TPSS run on PdAg7 (space group Fm-3m) finished: volume = 16.7 Å³/atom
SOGGA run on IrAu3 (space group I4/mmm) finished: resistivity times mean free path, ρλ (in the basal plane) = 9.127 10⁻¹⁶ Ω m², resistivity times mean free path, ρλ (along c) = 10.83 10⁻¹⁶ Ω m²